Relaxed structures from a DFT study of an extra F atom in amorphous Ru70Ta30

They can include metastable forms, forms that only their symmetry keeps from distorting, and reference structures, such as a clean host or a free molecule. Many lattices were held, and may come from another functional. Learned potentials proposed many of the starting structures, and made any amorphous part.

A cell of the glass with one added F atom (1 F, 70 Ru and 30 Ta atoms), relaxed in r2SCAN:
101
Lattice="11.5309 -0.0027 -0.241 -0.001 11.5664 0.2588 -0.2352 0.2482 11.3906" pbc="T T T"
Ta 1.357 5.034 0.216
Ru 6.367 1.162 0.415
Ru 1.942 0.351 0.609
Ru 3.029 2.671 0.677
Ru 10.429 4.442 0.655
Ru 4.193 5.177 0.731
Ru 3.725 9.575 0.947
Ta 5.305 7.695 1.224
Ru 8.438 11.339 1.385
Ru 11.122 0.105 1.471
Ru 11.482 7.088 1.468
Ta 1.077 9.49 1.577
Ta 7.863 2.873 1.685
Ru 6.691 5.349 1.657
Ta 9.076 6.647 1.655
Ru 4.134 0.628 1.939
Ru 5.212 3.102 1.91
Ru 2.621 7.034 2.019
Ru 7.592 8.705 2.057
Ru 10.477 2.457 2.287
Ta 5.979 10.511 2.441
Ru 10.22 9.294 2.49
Ta 1.532 2.278 2.707
Ru 3.052 4.431 2.913
Ru 0.311 4.801 2.959
Ru 8.992 4.575 3.208
Ru 9.211 0.231 3.445
Ru 6.451 1.184 3.395
Ta 3.504 9.008 3.548
Ru 2.034 11.279 3.518
Ta 4.759 6.181 3.558
Ru 7.468 6.633 3.859
Ru 6.412 4.002 4.038
Ru 4.035 2.196 4.051
Ru 1.008 8.387 4.069
Ru 5.864 8.582 4.351
Ru 8.535 9.056 4.405
Ta 10.252 6.985 4.48
Ru 0.068 1.278 4.607
Ta 1.728 6.014 4.61
Ta 11.135 10.331 4.691
Ru 4.516 11.165 4.734
Ta 8.255 2.339 4.792
Ta 10.82 3.745 4.794
Ru 1.796 3.521 5.262
Ta 7.359 11.044 5.455
Ta 4.192 4.23 5.601
Ru 2.465 0.905 5.67
Ru 8.606 5.439 5.826
Ru 3.453 7.492 5.78
Ru 5.888 6.048 5.915
Ru 2.265 9.979 5.911
Ru 9.903 0.7 6.174
Ta 5.294 1.461 6.233
Ru 7.693 7.778 6.45
Ru 9.853 9.395 6.675
Ru 6.763 3.623 6.762
Ta 0.586 7.999 6.751
Ta 4.766 9.572 6.781
Ru -0.089 5.211 6.952
Ru 0.527 2.115 7.083
Ru 9.38 3.29 7.085
F 6.873 9.903 7.251
Ru 7.651 1.17 7.368
Ru 3.112 2.668 7.492
Ta 2.627 5.702 7.566
Ru 9.866 6.969 7.636
Ta 0.651 11.05 7.799
Ru 5.115 7.366 8.047
Ru 3.232 11.489 8.138
Ru 5.014 4.731 8.261
Ru 2.402 8.602 8.342
Ta 7.637 5.862 8.395
Ru 9.51 11.031 8.625
Ta 8.07 8.892 8.832
Ru 5.687 11.141 8.837
Ta 10.512 1.9 8.885
Ru 1.018 3.906 8.924
Ru 5.32 2.046 8.98
Ru 0.686 6.503 9.137
Ru 11.187 9.059 9.137
Ta 7.708 3.034 9.255
Ru 10.193 4.703 9.343
Ru 1.757 1.507 9.525
Ru 7.852 0.365 9.86
Ta 3.327 3.808 9.895
Ru 3.289 6.583 9.896
Ta 4.47 9.102 9.904
Ru 1.849 10.434 10.199
Ru 5.705 6.347 10.398
Ta 10.085 7.042 10.362
Ta 4.055 0.483 10.586
Ru 11.15 11.448 10.616
Ru 5.754 3.822 10.934
Ru 8.015 5.059 10.894
Ru 7.533 7.791 10.998
Ru 1.54 8.046 11.026
Ru 9.156 2.223 11.223
Ru 6.354 10.28 11.289
Ru 0.151 2.703 11.382
Ta 9.355 9.768 11.375

A cell of the glass with one added F atom (1 F, 70 Ru and 30 Ta atoms), relaxed in r2SCAN:
101
Lattice="11.5309 -0.0027 -0.241 -0.001 11.5664 0.2588 -0.2352 0.2482 11.3906" pbc="T T T"
Ru 9.346 2 -0.125
Ta 1.182 5.181 0.157
Ru 6.321 1.221 0.303
Ru 2.014 0.408 0.589
Ru 10.418 4.382 0.716
Ru 4.279 5.495 0.915
Ru 3.795 9.583 1.023
F 2.308 3.504 1.121
Ta 5.448 7.733 1.286
Ru 11.101 0.066 1.456
Ru 8.387 11.463 1.451
Ta 7.818 2.916 1.649
Ru 6.723 5.287 1.615
Ta 9.021 6.623 1.622
Ta 1.168 9.64 1.685
Ru 4.13 0.718 1.833
Ru 5.196 3.074 1.823
Ru 11.435 6.897 1.821
Ru 2.605 7.158 1.958
Ru 7.702 8.8 2.061
Ru 10.48 2.371 2.309
Ta 5.971 10.575 2.434
Ru 10.295 9.23 2.496
Ta 1.546 2.138 2.662
Ru 3.104 4.499 3.025
Ru 0.282 4.623 3.09
Ru 9.006 4.533 3.246
Ru 6.431 1.235 3.391
Ru 9.204 0.141 3.5
Ta 3.564 9.018 3.544
Ta 4.741 6.224 3.649
Ru 2.114 11.327 3.564
Ru 7.46 6.624 3.8
Ru 4.034 2.188 4.003
Ru 6.344 3.999 3.975
Ru 1.055 8.37 4.102
Ru 5.943 8.627 4.341
Ru 8.578 9.025 4.385
Ta 10.24 6.946 4.472
Ta 1.703 5.967 4.61
Ru 0.153 1.237 4.654
Ta 11.15 10.28 4.697
Ru 4.545 11.158 4.736
Ta 8.205 2.26 4.751
Ta 10.754 3.63 4.907
Ru 1.783 3.499 5.339
Ta 4.213 4.159 5.637
Ru 3.425 7.456 5.683
Ru 2.546 0.973 5.773
Ru 8.59 5.451 5.811
Ru 2.335 9.981 5.897
Ta 7.509 10.834 5.854
Ru 5.938 6.046 5.97
Ru 9.899 0.731 6.144
Ta 5.309 1.36 6.235
Ru 7.525 7.996 6.514
Ru 6.806 3.551 6.667
Ta 0.63 7.946 6.727
Ru 9.829 9.348 6.651
Ta 4.963 9.434 6.771
Ru -0.073 5.177 7.032
Ru 0.553 2.152 7.146
Ru 9.343 3.34 7.176
Ru 7.686 1.195 7.41
Ta 2.553 5.608 7.462
Ru 9.851 6.973 7.624
Ru 3.134 2.719 7.696
Ta 0.767 11.039 7.714
Ru 4.761 7.137 8.052
Ru 3.454 11.36 8.099
Ru 2.538 8.621 8.219
Ru 5.177 4.52 8.264
Ta 7.582 5.878 8.329
Ru 9.569 10.937 8.572
Ru 6.035 11.006 8.576
Ta 7.768 9.111 8.728
Ta 10.444 1.817 8.9
Ru 11.227 9.074 8.873
Ru 5.198 1.901 9.007
Ru 1.106 3.803 9.126
Ru 0.822 6.509 9.185
Ta 7.609 3.026 9.329
Ru 10.241 4.671 9.302
Ru 1.695 1.205 9.39
Ta 4.717 9.022 9.799
Ru 8.024 0.348 9.923
Ru 3.263 5.148 9.857
Ru 5.658 6.374 10.244
Ta 9.854 7.001 10.238
Ru 1.978 10.146 10.181
Ru 11.268 11.263 10.597
Ta 4.148 11.746 10.748
Ta 3.079 2.838 10.835
Ru 5.5 3.942 10.829
Ru 2.921 7.494 10.764
Ru 7.987 5.019 10.874
Ru 7.501 7.807 10.975
Ru 0.074 2.539 11.306
Ru 0.517 8.166 11.324
Ru 6.42 10.332 11.303
Ta 9.327 9.805 11.371

A cell of the glass after its guest was taken out (70 Ru and 30 Ta atoms), relaxed in r2SCAN:
100
Lattice="11.5309 -0.0027 -0.241 -0.001 11.5664 0.2588 -0.2352 0.2482 11.3906" pbc="T T T"
Ru 0.446 2.419 0.075
Ru 6.339 1.183 0.319
Ta 1.286 5.045 0.283
Ru 2.042 0.389 0.589
Ru 10.379 4.425 0.721
Ru 4.191 5.335 0.853
Ru 3.846 9.538 0.951
Ta 5.448 7.678 1.279
Ru 8.431 11.436 1.432
Ru 11.12 0.109 1.472
Ta 7.841 2.89 1.639
Ru 6.668 5.24 1.621
Ta 8.965 6.612 1.607
Ru 11.377 6.958 1.728
Ta 1.151 9.65 1.657
Ru 5.127 3.006 1.811
Ru 4.143 0.635 1.868
Ru 2.623 7.116 1.978
Ru 7.708 8.783 2.048
Ru 10.488 2.408 2.305
Ta 5.993 10.53 2.43
Ru 10.285 9.264 2.517
Ta 1.624 2.284 2.591
Ru 3.052 4.441 2.891
Ru 0.3 4.672 3.029
Ru 8.978 4.536 3.242
Ru 6.435 1.227 3.364
Ru 9.22 0.157 3.5
Ta 3.529 9.031 3.495
Ta 4.712 6.213 3.632
Ru 2.11 11.356 3.569
Ru 7.425 6.61 3.799
Ru 4.024 2.163 4.012
Ru 6.297 3.973 3.968
Ru 1.04 8.373 4.076
Ru 5.904 8.601 4.354
Ru 8.543 9.039 4.38
Ta 10.214 6.972 4.486
Ru 0.148 1.266 4.591
Ta 1.69 5.976 4.603
Ta 8.195 2.272 4.746
Ta 11.172 10.308 4.719
Ru 4.547 11.142 4.728
Ta 10.76 3.673 4.883
Ru 1.786 3.504 5.3
Ta 4.199 4.16 5.628
Ru 3.416 7.472 5.674
Ru 2.534 0.951 5.766
Ru 8.558 5.472 5.818
Ru 2.328 9.978 5.903
Ta 7.514 10.843 5.856
Ru 5.913 6.058 5.969
Ru 9.93 0.742 6.14
Ta 5.298 1.34 6.217
Ru 7.519 8.009 6.526
Ru 9.845 9.344 6.648
Ru 6.794 3.555 6.669
Ta 0.609 7.95 6.747
Ta 4.952 9.448 6.778
Ru 0.554 2.164 7.107
Ru 9.348 3.334 7.148
Ru -0.051 5.147 7.07
Ru 7.665 1.2 7.39
Ta 2.578 5.648 7.464
Ru 9.86 6.952 7.624
Ru 3.129 2.709 7.663
Ta 0.781 11.06 7.787
Ru 4.756 7.175 8.078
Ru 3.445 11.377 8.14
Ru 5.148 4.545 8.235
Ru 2.509 8.631 8.23
Ta 7.563 5.887 8.339
Ru 9.592 10.992 8.528
Ru 6.035 11.022 8.595
Ta 7.827 9.117 8.737
Ta 10.502 1.894 8.884
Ru 5.158 1.921 8.975
Ru 11.184 9.07 8.95
Ru 1.147 3.792 9.099
Ru 0.83 6.496 9.202
Ta 7.624 3.012 9.308
Ru 10.261 4.618 9.346
Ru 1.713 1.264 9.421
Ru 3.266 5.042 9.849
Ta 4.705 9.056 9.802
Ru 8.089 0.347 9.931
Ta 9.883 6.973 10.247
Ru 1.93 10.169 10.212
Ru 5.638 6.341 10.276
Ta 4.134 0.235 10.513
Ru 11.192 11.396 10.598
Ru 2.961 7.424 10.732
Ru 5.53 3.884 10.798
Ru 7.955 5.004 10.874
Ru 7.489 7.797 10.937
Ru 9.186 2.272 11.224
Ta 2.992 2.931 11.204
Ru 0.602 8.081 11.325
Ru 6.459 10.329 11.286
Ta 9.386 9.766 11.37

A cell of the glass with one added F atom (1 F, 70 Ru and 30 Ta atoms), relaxed in r2SCAN:
101
Lattice="11.5488 0.2423 -0.2556 0.2432 11.6924 0.1733 -0.2446 0.166 11.2728" pbc="T T T"
Ru 10.207 3.674 0.078
Ru 5.87 0.945 0.353
Ta 9.617 6.35 0.429
Ta 4.284 10.814 0.394
Ru 8.384 0.28 0.557
Ta 0.765 7.258 0.806
Ru 2.542 9.145 0.787
Ta 9.821 9.574 0.897
Ru 5.05 8.104 0.954
Ru 10.991 0.969 1.071
Ru 1.248 2.607 1.072
Ru 7.651 4.758 1.083
Ru 7.734 7.798 1.489
Ru 2.163 11.685 1.69
Ru 3.102 6.741 1.807
Ru 3.382 4.187 1.894
Ru 6.474 10.19 1.945
Ru 8.679 2.455 2.114
Ta 5.834 2.876 2.064
Ru 0.69 5.041 2.066
Ta 5.66 5.911 2.384
Ru 10.415 7.516 2.547
Ru 4.374 0.268 2.627
Ru 9.704 4.824 2.65
Ru 0.54 9.643 2.572
Ru 7.072 0.556 2.886
Ta 11.189 2.823 3.068
Ta 3.669 9.511 3.056
Ru 9.9 11.738 3.131
Ta 2.902 2.291 3.344
Ta 8.567 9.496 3.496
Ru 6.045 8.154 3.551
Ta 1.287 7.392 3.674
Ru 7.412 4.267 3.86
Ru 8.363 6.669 3.986
Ta 1.338 11.561 4.095
Ru 4.704 4.36 4.175
Ru 2.086 4.605 4.327
Ru 3.791 6.889 4.307
Ru 5.396 1.898 4.456
Ru 11.174 5.69 4.564
Ta 8.125 1.993 4.77
Ru 11.061 10.141 4.909
Ta 5.888 10.745 4.905
Ru 10.151 7.925 5.246
Ru 3.401 0.411 5.287
Ru 10.509 0.973 5.305
Ru 2.393 9.238 5.321
Ru 1.262 2.098 5.407
Ru 6.223 6.21 5.462
Ru 8.465 11.118 5.494
Ta 10.446 3.607 5.821
Ru 4.899 8.536 5.83
Ru 7.482 8.591 5.778
Ru 1.577 6.743 6.099
Ru 6.117 3.567 6.232
Ru 3.591 3.062 6.381
Ru 8.313 4.829 6.393
Ta 3.794 5.652 6.656
Ru 1.427 11.212 6.718
Ru 6.064 0.83 6.799
Ru 1.164 4.208 7.018
Ru 10.903 6.399 7.183
Ru 0.585 8.77 7.317
Ru 9.554 9.445 7.306
Ru 4.088 10.571 7.306
Ta 8.95 0.633 7.434
Ta 8.451 6.995 7.587
Ru 3.213 8.177 7.709
Ru -0.002 1.659 7.843
Ru 5.928 7.614 7.92
Ta 6.871 10.14 7.905
Ta 2.569 1.433 7.974
Ru 7.881 2.849 7.966
Ru 10.145 4.127 8.3
Ta 6.045 5.058 8.371
Ru 11.409 11.213 8.437
Ru 5.255 2.591 8.616
Ru 3.253 4.085 8.85
Ta 1.581 6.379 8.767
Ta 2.228 10.099 9.244
Ru 6.958 0.696 9.359
Ta 10.791 8.593 9.377
Ru 4.663 11.878 9.429
Ru 8.252 5.234 9.631
Ta 0.791 3.377 9.713
Ru 4.042 6.498 9.674
Ru 4.685 9.082 9.699
Ru 8.248 8.243 9.832
Ru 9.196 10.745 9.757
Ru 11.02 5.987 9.917
Ta 9.973 1.601 10.022
F 1.471 8.138 10.124
Ru 1.265 0.828 10.199
Ta 7.376 2.952 10.664
Ta 6.292 6.766 10.758
Ta 6.749 10.083 10.842
Ru 4.981 4.256 10.968
Ru 2.143 5.145 11.041
Ta 3.273 2.349 11.163
Ru 0.085 10.487 11.294

A cell of the glass with one added F atom (1 F, 70 Ru and 30 Ta atoms), relaxed in r2SCAN:
101
Lattice="11.5488 0.2423 -0.2556 0.2432 11.6924 0.1733 -0.2446 0.166 11.2728" pbc="T T T"
Ru 10.206 3.718 0.158
Ru 5.792 0.847 0.441
Ta 3.969 10.61 0.381
Ta 9.665 6.37 0.48
Ru 8.325 0.216 0.589
Ta 9.757 9.487 0.696
Ta 0.783 7.388 0.88
Ru 10.953 0.965 0.982
Ru 1.233 2.65 0.998
Ru 4.941 8.102 0.957
Ru 7.664 4.788 1.122
Ru 1.874 0.136 1.549
Ru 7.703 7.823 1.479
Ru 3.377 4.144 1.804
Ru 3.104 6.626 1.889
Ta 5.786 2.857 2.05
Ru 6.421 10.179 1.956
Ru 8.624 2.458 2.106
Ru 0.651 5.041 2.12
F 1.863 8.863 2.342
Ru 11.503 10.236 2.28
Ta 5.645 5.91 2.386
Ru 10.427 7.57 2.566
Ru 4.274 0.175 2.666
Ru 9.723 4.789 2.715
Ru 7.064 0.54 2.918
Ta 11.216 2.763 2.98
Ta 3.807 9.46 3.183
Ru 9.891 11.898 3.247
Ta 2.905 2.327 3.347
Ta 8.579 9.544 3.423
Ru 6.067 8.15 3.567
Ru 7.381 4.271 3.842
Ta 1.276 7.404 3.803
Ru 8.385 6.69 4.015
Ta 1.46 11.537 4.127
Ru 4.676 4.388 4.176
Ru 2.082 4.683 4.293
Ru 5.356 1.905 4.449
Ru 3.791 6.921 4.385
Ru 11.162 5.784 4.599
Ta 8.031 2.025 4.879
Ru 11.184 10.151 4.923
Ta 5.937 10.746 4.956
Ru 3.441 0.473 5.345
Ru 10.165 7.996 5.281
Ru 10.495 0.985 5.354
Ru 1.273 2.13 5.391
Ru 6.256 6.207 5.453
Ru 2.478 9.296 5.472
Ru 8.505 11.085 5.474
Ta 10.485 3.613 5.748
Ru 7.536 8.571 5.779
Ru 4.953 8.539 5.89
Ru 1.638 6.774 6.139
Ru 6.103 3.577 6.217
Ru 8.342 4.792 6.296
Ru 3.578 3.064 6.407
Ta 3.852 5.655 6.723
Ru 1.418 11.296 6.721
Ru 6.171 0.866 6.786
Ru 1.175 4.25 6.994
Ru 10.925 6.453 7.188
Ru 9.555 9.433 7.347
Ru 4.172 10.601 7.296
Ta 8.914 0.628 7.432
Ru 0.617 8.792 7.362
Ta 8.494 6.931 7.619
Ru 3.246 8.159 7.785
Ru -0.012 1.723 7.869
Ru 6.008 7.546 7.927
Ta 6.918 10.125 7.934
Ta 2.555 1.476 8.034
Ru 7.881 2.862 7.998
Ru 10.151 4.185 8.246
Ta 6.151 5.005 8.374
Ru 11.354 11.271 8.43
Ru 5.248 2.579 8.608
Ta 1.593 6.398 8.783
Ru 3.235 4.095 8.898
Ta 2.199 10.205 9.117
Ru 6.901 0.702 9.406
Ta 10.948 8.592 9.423
Ru 4.79 9.079 9.628
Ru 4.582 11.854 9.576
Ta 0.776 3.443 9.716
Ru 8.29 5.209 9.7
Ru 4.13 6.454 9.745
Ru 8.315 8.25 9.823
Ru 9.216 10.795 9.759
Ru 11.012 6.016 9.905
Ta 9.892 1.701 10.012
Ru 1.106 0.811 10.232
Ta 7.312 2.938 10.731
Ta 6.392 6.783 10.746
Ru 2.472 8.211 10.672
Ru 5.012 4.186 10.937
Ta 6.68 10.093 10.861
Ta 3.288 2.29 11.103
Ru 2.002 5.379 11.085
Ru 0.341 10.255 11.21

A cell of the glass with one added F atom (1 F, 70 Ru and 30 Ta atoms), relaxed in r2SCAN:
101
Lattice="11.7576 -0.0769 0.1308 -0.0776 11.8191 0.1253 0.1297 0.1195 10.9667" pbc="T T T"
Ru 9.786 7.482 0.437
Ru 0.791 7.517 0.529
Ru 7.55 2.993 0.599
Ta 2.364 9.586 0.771
Ta 8.565 9.654 0.842
Ru 11.135 1.43 0.885
Ru 11.63 4.208 0.951
Ru 3.774 4.488 1.08
Ru 3.535 7.299 1.138
Ru 5.254 10.532 1.197
Ru 3.358 0.224 1.379
Ta 1.732 2.538 1.643
Ta 6.144 4.823 1.678
Ru 7.169 0.545 1.843
Ru 8.826 5.288 1.763
Ta 6.219 7.839 1.759
Ru 1.797 5.511 2.143
Ru 0.808 11.565 2.118
Ru 4.965 2.293 2.159
Ta 9.648 2.941 2.318
Ta 11.287 9.218 2.427
Ru 9.77 11.31 2.374
Ta 11.106 6.278 2.481
Ru 7.121 9.989 3.036
Ru 8.842 7.833 3.091
Ru 4.25 9.027 3.144
Ru 1.812 7.87 3.17
Ru 7.364 2.596 3.372
Ru 0.136 3.828 3.509
Ru 4.323 6.223 3.456
Ru 3.048 3.819 3.616
Ta 4.923 11.537 3.588
Ru 2.676 1.223 3.677
Ru 7.135 6.132 3.662
Ta 2.109 10.304 3.906
Ta 11.682 1.196 3.98
Ru 8.604 0.45 4.146
Ru 5.521 4.058 4.383
Ru 9.74 5.466 4.356
Ru 11.069 7.902 4.692
Ta 1.278 5.851 4.778
Ru 9.013 9.648 4.806
Ru 9.59 2.595 4.905
Ta 6.297 8.527 4.892
Ru 11.403 10.658 4.99
F 5.479 0.921 5.12
Ru 1.691 2.881 5.638
Ru 6.843 10.98 5.732
Ta 4.125 2.328 5.844
Ta 7.914 4.457 5.835
Ru 5.747 6.286 5.834
Ta 3.472 7.704 5.775
Ru 4.029 10.109 5.844
Ru 3.445 5.061 5.872
Ru 8.542 7.22 5.994
Ru 1.989 11.818 6.049
Ru 11.112 4.093 6.098
Ru 1.273 8.937 6.127
Ru 7.205 2.067 6.236
Ru 11.571 1.393 6.568
Ta 9.365 11.77 6.687
Ta 11.081 6.597 6.935
Ru 10.366 9.183 6.965
Ru 5.637 4.09 7.158
Ta 7.701 9.349 7.503
Ru 1.729 6.232 7.59
Ru 9.509 2.498 7.653
Ru 5.244 8.495 7.749
Ta 0.195 11.014 7.85
Ta 5.208 11.153 7.871
Ru 9.287 5.052 8.005
Ta 2.453 1.214 8.102
Ru 3.098 3.752 8.12
Ta 0.452 3.949 8.051
Ta 6.978 6.357 8.127
Ru 7.627 0.546 8.303
Ru 5.044 1.82 8.3
Ru 4.303 6.09 8.31
Ru 2.6 10.156 8.331
Ta 7.41 3.219 8.83
Ru 9.41 7.543 8.796
Ta 0.202 8.445 9.135
Ru 11.024 1.126 9.222
Ru 9.395 10.444 9.232
Ru 2.803 7.854 9.461
Ru 11.286 5.87 9.735
Ru 5.209 4.109 9.792
Ru 1.112 2.847 10.045
Ru 4.024 11.515 10.033
Ru 7.319 8.242 10.099
Ru 6.794 10.7 10.072
Ta 9.98 3.589 10.244
Ta 2.228 5.403 10.232
Ru 1.62 0.285 10.312
Ru 4.86 8.994 10.33
Ru 8.176 5.735 10.413
Ru 3.585 2.366 10.642
Ru 5.525 6.453 10.601
Ta 8.977 0.796 10.737
Ta 5.954 1.325 10.783
Ru 11.479 10.347 10.994

A cell of the glass after its guest was taken out (70 Ru and 30 Ta atoms), relaxed in r2SCAN:
100
Lattice="11.7576 -0.0769 0.1308 -0.0776 11.8191 0.1253 0.1297 0.1195 10.9667" pbc="T T T"
Ru 9.797 7.503 0.416
Ru 0.775 7.507 0.529
Ru 7.583 3.01 0.556
Ta 2.361 9.581 0.748
Ta 8.57 9.67 0.826
Ru 11.13 1.481 0.936
Ru 11.612 4.228 0.975
Ru 3.797 4.487 1.084
Ru 3.538 7.314 1.137
Ru 5.272 10.535 1.205
Ru 3.382 0.19 1.412
Ru 7.21 0.496 1.742
Ta 1.728 2.541 1.677
Ta 6.16 4.769 1.719
Ru 8.829 5.342 1.738
Ta 6.239 7.805 1.764
Ru 0.805 11.582 2.142
Ru 1.805 5.504 2.156
Ru 4.917 2.242 2.271
Ta 9.524 2.954 2.365
Ta 11.306 9.21 2.419
Ru 9.788 11.322 2.373
Ta 11.104 6.278 2.499
Ru 7.147 9.968 3.025
Ru 8.849 7.824 3.092
Ru 4.28 9.053 3.129
Ru 1.824 7.873 3.172
Ru 4.321 6.243 3.45
Ru 7.191 2.379 3.456
Ru 0.093 3.802 3.518
Ru 3.024 3.82 3.641
Ru 2.754 1.187 3.694
Ru 7.126 6.122 3.663
Ta 5.103 11.683 3.7
Ta 2.152 10.309 3.889
Ta 11.642 1.191 3.985
Ru 8.613 0.426 4.136
Ru 5.487 4.035 4.395
Ru 9.716 5.433 4.373
Ru 11.062 7.902 4.697
Ta 1.268 5.851 4.771
Ru 8.993 9.654 4.839
Ru 9.534 2.584 4.926
Ta 6.277 8.526 4.884
Ru 11.4 10.648 4.972
Ru 1.755 2.843 5.67
Ru 6.776 11.039 5.691
Ta 4.269 2.101 5.757
Ta 7.862 4.399 5.823
Ru 5.735 6.282 5.828
Ta 3.466 7.706 5.77
Ru 4.021 10.211 5.799
Ru 3.414 5.04 5.882
Ru 8.539 7.226 5.963
Ru 6.933 1.966 6.122
Ru 11.106 4.049 6.101
Ru 1.287 8.948 6.125
Ru 1.974 11.822 6.07
Ru 11.581 1.395 6.578
Ta 9.363 11.793 6.664
Ta 11.082 6.578 6.93
Ru 10.378 9.171 6.962
Ru 5.588 4.073 7.143
Ta 7.698 9.369 7.503
Ru 1.723 6.243 7.6
Ru 5.23 8.522 7.692
Ru 9.567 2.483 7.766
Ta 5.207 11.229 7.798
Ta 0.195 11.013 7.857
Ta 0.476 3.959 8.046
Ru 9.254 5.055 7.959
Ta 2.458 1.225 8.124
Ru 3.099 3.761 8.136
Ta 6.964 6.379 8.103
Ru 7.612 0.56 8.265
Ru 5.026 1.851 8.3
Ru 4.294 6.107 8.309
Ru 2.624 10.18 8.337
Ta 7.419 3.232 8.797
Ru 9.406 7.536 8.775
Ta 0.211 8.446 9.127
Ru 9.406 10.455 9.222
Ru 11.105 1.116 9.261
Ru 2.814 7.856 9.467
Ru 11.29 5.875 9.728
Ru 5.217 4.124 9.797
Ru 4.058 11.529 10.035
Ru 1.121 2.883 10.077
Ru 7.33 8.26 10.083
Ru 6.802 10.722 10.053
Ta 9.979 3.627 10.242
Ta 2.237 5.413 10.248
Ru 4.87 9.018 10.312
Ru 1.657 0.322 10.364
Ru 8.157 5.755 10.401
Ru 5.552 6.464 10.612
Ta 8.998 0.818 10.651
Ru 3.599 2.366 10.696
Ta 5.969 1.35 10.754
Ru 11.512 10.345 10.995

A cell of the glass with one added F atom (1 F, 70 Ru and 30 Ta atoms), relaxed in r2SCAN:
101
Lattice="11.7576 -0.0769 0.1308 -0.0776 11.8191 0.1253 0.1297 0.1195 10.9667" pbc="T T T"
Ru 9.768 7.469 0.408
Ru 7.57 3.075 0.528
Ru 0.805 7.526 0.581
Ta 8.56 9.641 0.734
Ru 11.128 1.399 0.841
Ta 2.35 9.639 0.784
Ru 11.667 4.148 0.987
Ru 3.745 4.493 1.099
Ru 3.5 7.317 1.206
Ru 5.353 10.614 1.286
Ru 7.357 0.587 1.567
Ta 6.106 4.852 1.637
Ru 3.382 0.153 1.678
Ta 1.812 2.373 1.698
Ru 8.795 5.358 1.731
Ta 6.261 7.837 1.737
Ru 5.057 2.337 1.908
Ru 0.711 11.478 2.118
Ta 9.642 3.036 2.247
Ru 1.785 5.483 2.196
Ru 9.686 11.263 2.269
Ta 11.097 6.24 2.477
Ta 11.254 9.178 2.453
Ru 7.14 10.069 2.993
Ru 8.828 7.839 3.098
Ru 4.32 9.135 3.082
Ru 1.808 7.881 3.227
Ru 7.332 2.807 3.3
Ru 0.148 3.69 3.55
Ru 4.308 6.325 3.492
Ru 3.001 3.694 3.608
Ta 5.827 0.673 3.658
Ru 7.146 6.061 3.654
Ta 11.117 0.999 3.775
Ta 2.19 10.296 3.885
Ru 1.793 1.23 4.028
Ru 8.356 0.423 4.085
Ru 5.411 4.041 4.369
Ru 9.761 5.416 4.374
Ru 11.072 7.885 4.723
F 4.152 0.56 4.769
Ta 1.243 5.785 4.755
Ta 6.379 8.481 4.802
Ru 9.109 9.753 4.754
Ru 9.465 2.567 4.882
Ru 11.619 10.64 5.05
Ta 3.48 7.641 5.733
Ru 1.682 3.155 5.831
Ta 7.839 4.399 5.795
Ru 5.784 6.274 5.839
Ru 6.789 10.879 5.8
Ta 4.073 2.275 5.899
Ru 3.444 5.074 5.913
Ru 8.585 7.262 5.898
Ru 4.083 9.935 5.9
Ru 6.834 1.9 6.002
Ru 11.007 3.99 6.112
Ru 1.292 8.802 6.214
Ru 2.066 11.518 6.343
Ru 11.716 1.269 6.376
Ta 9.372 11.816 6.619
Ta 11.094 6.565 6.946
Ru 10.387 9.163 6.934
Ru 5.581 4.053 7.114
Ta 7.737 9.322 7.52
Ru 9.662 2.435 7.709
Ru 1.731 6.227 7.667
Ru 9.256 5.035 7.944
Ru 5.33 8.513 7.86
Ta 0.204 10.96 7.898
Ta 5.133 11.188 7.87
Ta 0.443 3.946 8.064
Ta 6.975 6.341 8.113
Ru 7.589 0.574 8.18
Ta 2.367 1.242 8.189
Ru 3.122 3.78 8.218
Ru 4.3 6.101 8.215
Ru 5.011 1.834 8.261
Ru 2.672 10.086 8.566
Ta 7.471 3.199 8.689
Ru 9.427 7.528 8.771
Ru 11.21 1.148 9.159
Ta 0.225 8.39 9.162
Ru 9.387 10.488 9.169
Ru 2.895 7.794 9.545
Ru 5.316 4.184 9.778
Ru 11.288 5.851 9.756
Ru 6.794 10.739 10.022
Ru 1.167 2.863 10.106
Ru 7.306 8.239 10.095
Ta 9.989 3.636 10.214
Ru 4.047 11.611 10.173
Ta 2.21 5.406 10.268
Ru 1.642 0.297 10.45
Ru 8.115 5.718 10.37
Ta 9.065 0.834 10.525
Ru 4.881 9.085 10.453
Ta 6.041 1.375 10.59
Ru 3.625 2.392 10.622
Ru 5.42 6.535 10.593
Ru 11.508 10.274 10.979
